Crystal, Symmetry, Functional, Remark, Calculated band gap [eV], experiment
Cu₂ZnBSe₃Cl, "Pmn2₁, no. 31", HSE06, -, 2.10, -
AlTa₂O₆, "P4₂/mnm, no. 136", HSE06, -, 1.47, -
KPrMgCdS₄, "P3m1, no. 156", HSE06, 4f levels left out, 3.16, -
calcium metagermanate perovskite, "Pnma, no. 62", HSE06, -, 3.85, -
(O2)SbF6, C2/m, r2SCAN+rVV10, -, 1.23, -
RhBO₃, "R-3c, no. 167", HSE06, -, 3.20, -
Co₂Pd₃O₉, "P-1, no. 2", r2SCAN, -, 0.30, -
LiGdSiO4, I-4, HSE06, -, 6.39, -
GeSe, Pmc21, HSE06, -, 0.45, GeSe (orthorhombic): band gap = 1.2 eV (approximate value)
Na₂TaNbO₄, "P-6m2, no. 187", HSE06, -, 2.02, -
hafnium oxysulfide (HfOS), "P4/nmm, no. 129", DD-RSH-CAM with spin-orbit coupling, -, 1.85, -
NdY₂Ta₃O₁₂, "C2/c, no. 15", HSE06, 4f levels left out, 5.73, -